First-principles data

Ba2CuFeO3S [P4/nmm]
functional: DFT (r2SCAN)
net magnetization: 0.61 μB per atom

Mo2Ta2S5Te3 [P3m1]
functional: HISS
remark: doubtful
net magnetization: 0.12 μB per atom

Ru3Ge [Pm-3m]
functional: HISS
net magnetization: 1.09 μB per atom

PtMn7 [P-6m2], on the lattice of PtNi7
functional: DFT-PBEsol
remark: doubtful
net magnetization: 0.11 μB per atom

Cr2BiTe6 [P-31m], opposite spins on successive (11-20) layers
functional: DFT (LDA)
net magnetization: 0.00 μB per atom

Mg5VO6 [C2/m]
functional: hybrid DFT (HSE06)
net magnetization: 0.25 μB per atom

MnFeSn [Pnma]
functional: optPBE-vdW
net magnetization: 1.62 μB per atom

InCr4NiSe8 [F-43m], uniaxially strained by +2.25% along [001]
functional: DFT (r2SCAN)
net magnetization: 0.93 μB per atom